First-principles data

Compound, Space group, Method, Convex hull distance ΔE_hull [meV atom⁻¹], Cohesive energy of the solid [eV atom⁻¹], Density ρ [g/cm^3]
SrSe₂, "C2/c, monoclinic", r2SCAN+rVV10, 33, 4.01, 4.72